enol-Hacac(ads) on pristine IrO$_{2}$(110) (molecularly adsorbed at 0.83 per nm²) was studied in r2SCAN+rVV10 (remark: the thin slab distorts; at best metastable, as a reacted form is lower in r2SCAN+rVV10), where its shortest bond from adsorbate C to surface Ir equals 2.08 Å, its shortest bond from adsorbate O to surface Ir equals 2.05 Å, its shortest bond from adsorbate C to surface O equals 1.46 Å and its shortest hydrogen bond (O-H···O, from the adsorbate's H to the acceptor) equals 1.77 Å.
Within rev-vdW-DF2, HCHO_ads on iridium (100) is found to have a shortest bond from adsorbate C to surface Ir of 2.09 Å, a shortest bond from adsorbate H to surface Ir of 1.77 Å, a shortest bond from adsorbate O to surface Ir of 2.14 Å, a longest C-H bond length within the adsorbate of 1.27 Å and a C-O bond length within the adsorbate of 1.41 Å.